First-principles data

When the etch step (*Si)SiF3 + H2O(g) → *SiH + SiF3(OH)(g) (H2O breaking the last Si-Si back bond; once the site has reacted with 2 HF) on dimer-reconstructed Si(100)-(2×1) surface with each dimer atom capped by one H (in-plane supercell area: 1.18 nm2) is calculated with HSE06-D3(BJ)//r2SCAN+rVV10 (remark: not checked against measurements), the adsorption energy of the unreacted molecule (negative = exothermic) is -0.22 eV, the overall reaction energy, separated reactants to separated products is -0.96 eV, the reaction energy from the separated reactants to the adsorbed products, before desorption is -1.36 eV and the desorption energy of the volatile product is 0.40 eV. We ran harmonic transition-state theory on r2SCAN+rVV10//rev-vdW-DF2 on CH3NC(CH3)NCH* + O* -> CH3NC(CH3)NC* + OH* on Ru (10-15) (remark: the same calculation in rev-vdW-DF2 missed its lab check on barriers) and found that its log₁₀(k1/s⁻¹), forward step, per site with θ = 1 for each adsorbed reactant, T = 200 °C is -0.6, its log₁₀(k1/s⁻¹), forward step, per site with θ = 1 for each adsorbed reactant, T = 300 °C is 1.9, its log₁₀(k1/s⁻¹), forward step, per site with θ = 1 for each adsorbed reactant, T = 400 °C is 3.7 and its log10 of the reverse reaction rate per site in s⁻¹ at unit coverages and 300 °C is 0.1.